[r2SCAN] Li₂CuCl₃ (I4/mmm): hole mass (harmonic mean over directions) = 0.941 m_e
[v2-sregTM] Mg₂LaZnAs₃ (P6₃/mmc): hole mass (harmonic mean over directions) = 0.200 m_e
[PBEsol] Cs2In3I2Br3 (C2/m): hole mass (harmonic mean over directions) = 0.790 m_e
[PBEsol] HfSn₅N₈ (R3̄m) (remark: doubtful): hole mass (harmonic mean over directions) = 1.183 m_e
[PBEsol+D3(BJ)] Sr₃Al₂O₆ (I4/mmm), (100)-plane biaxial strain: +1.2%: hole mass (harmonic mean over directions) = 1.058 m_e
[r2SCAN] In₃PAs₂ (I4̄m2): hole mass (harmonic mean over directions) = 0.076 m_e
[rev-vdW-DF2] GaAlSe₃ (Cmc2₁): hole mass (harmonic mean over directions) = 0.632 m_e
[r2SCAN] MgBeZn₄S₆ (Cm): hole mass (harmonic mean over directions) = 0.593 m_e
[r2SCAN] Ca₄Zr₃O₁₀ (I4/mmm): hole mass (harmonic mean over directions) = 1.424 m_e, median energy of the optical transitions = 8.250 eV
[TASK] Ba₂CaNAs (P4/mmm): hole mass (harmonic mean over directions) = 0.434 m_e
[rMS-RPBEl] Tl₂NbSCl₅ (I4mm) (remark: doubtful: it relaxed to a cell whose proportions differ from the given one's by over 8%): hole mass (harmonic mean over directions) = 1.778 m_e
[r2SCAN] GeSn3S7Se (R3m), on the lattice of HfSn3S7Se (remark: doubtful): hole mass (harmonic mean over directions) = 0.946 m_e